DFT results

When cadmium at the aluminum position (Cd_{Al}) in sapphire (Al2O3) is calculated with HSE06 (remark: this charge state isn't settled), the r_min(Cd–O), charge state q = +1 is 2.03 angstrom, the Cd dopant offset from the lattice site at q = +1 is 0.07 angstrom, the r_min(Cd–O), charge state q = -1 is 2.04 angstrom and the Cd dopant offset from the lattice site at q = -1 is 0.29 angstrom. We ran DD-RSH-CAM on cadmium at the gallium position (Cd_{Ga}) in Ga1 In1 O4 Zn1 in R3m and found that its r_min(Cd–O), charge state q = +1 is 2.04 angstrom, its Cd dopant offset from the lattice site at q = +1 is 0.51 angstrom, its r_min(Cd–O), charge state q = 0 is 2.10 angstrom, its Cd dopant offset from the lattice site at q = 0 is 0.08 angstrom, its r_min(Cd–O), charge state q = -1 is 2.15 angstrom and its Cd dopant offset from the lattice site at q = -1 is 0.04 angstrom.